Al3ZnCa3Ge2 (P-62m, #189), neutral zinc on the germanium site, 27-atom cell / HSE12s+SOC / mean density of states in a window of roughly ±0.4 eV centred on EF: 0.275 states/eV per atom
Zr3TiSeTe7 (P3m1), P substituting for Te (site 6 of 7), 1 in 21 / HSE06+D3(BJ) / mean density of states in a window of roughly ±0.4 eV centred on EF: 0.220 states/eV per atom
AlPt6Mg (P4/mmm, #123), neutral aluminum vacancy defect, 32-atom cell / mBEEF / mean density of states in a window of roughly ±0.4 eV centred on EF: 0.696 states/eV per atom
Zr2Hf3S6Te4 (P1, #1), neutral tellurium on the sulfur site (site 6 of 6), 30-atom cell / rVV10 (remark: doubtful: it relaxed to a cell whose proportions differ from the given one's by over 8%) / mean density of states in a window of roughly ±0.4 eV centred on EF: 0.233 states/eV per atom
Mo2Nb4SiGe3 (Amm2, #38) / DFT (PBEsol) / mean density of states in a window of roughly ±0.4 eV centred on EF: 0.648 states/eV per atom / shear modulus (VRH average): 110.2 GPa / modulus of elasticity (Hill average): 280.5 GPa / maximum zone-centre phonon frequency ω_max of the modelled cell: 411.2 cm-1 / enthalpy of mixing ΔH_mix from the P4/mbm end members Nb2MoSi2 and Nb2MoGe2: 0.361 meV/atom / νH: 0.272
Zr6C2N (P4_2/mnm, #136) / HISS / mean density of states in a window of roughly ±0.4 eV centred on EF: 0.411 states/eV per atom
SnAlV6 (Pm-3, #200), cadmium-for-aluminum substitution, 1 in 4 / HISS / mean density of states in a window of roughly ±0.4 eV centred on EF: 0.643 states/eV per atom
V3Ti4C3N4 (R3m, #160), tin-for-titanium substitution (site 1 of 4), 8.33% Sn / r2SCAN+SOC (remark: doubtful: the cells may differ in a second way, such as a distortion that only some of them made, so their differences needn't come from the stated change) / mean density of states in a window of roughly ±0.4 eV centred on EF: 0.440 states/eV per atom